[r²SCAN] WRh2Cu(100) slab (space group I4/mmm, #139), 3.9 Å film: surface energy = 2.6 J/m2